Task: estimate the HSE06 hybrid DFT result for interstitial W in α-Al2O3 in R-3c (charge +1, spin 1/2, about Ci symmetry, nucleus: Al with 6 O at 1.83 to 2.01 Å, 2.86 Å from the atom with the most spin, mean of 2 alike) (remark: the sign means little, as η is near 1).
Answer: quadrupole coupling eQVzz/h of ²⁷Al -2.96 MHz and field-gradient asymmetry η 0.98

Task: estimate the PBEsol on HSE06 geometries result for the Al_i defect in aluminum nitride (AlN) (charge 0, spin 1/2, about Cs symmetry, nucleus: Al with 3 N at 1.89 to 1.94 Å and 1 Al at 2.30 Å, with the most spin).
Answer: quadrupole coupling eQVzz/h of ²⁷Al -7.04 MHz and net spin on the atom (in its Voronoi cell) 0.158 electrons